First-principles data

r²SCAN gives monoclinic BaAg2SiS2Te2 (C2) ((001)-plane biaxial strain: +1.6%) an atomic volume of 28.4 A^3/atom.
CHGNet 0.3.0 (machine-learned potential) gives rhombohedral HfSi5C6 (R3) ((0001)-plane biaxial strain: +1.5%) an atomic volume of 11.2 A^3/atom.
PET-MAD-S 1.6 (machine-learned potential) predicts that orthorhombic Sr2Au (Pnnm) ((010)-plane biaxial strain: +1.2%) has an atomic volume of 41.7 A^3/atom.
r²SCAN predicts that rhombohedral Ga4BP4Sb (R3m) (under an applied pressure of 3 GPa) has an atomic volume of 19.4 A^3/atom.